Simulation summary

Task: estimate the r²SCAN on HSE06 geometries result for the ($\mathrm{N_{O}}$–$\mathrm{N_{O}}$) defect complex in rutile germanium(IV) oxide [P4$_2$/mnm] (charge +1, spin 1/2, about C1 symmetry, nucleus: Ge with 5 O at 1.87 to 1.89 Å and 1 N at 2.08 Å, 3.11 Å from the atom with the most spin) (remark: this charge is never the stable one; the sign means little, as η is near 1).
Answer: C$_Q$(⁷³Ge) 18.0 MHz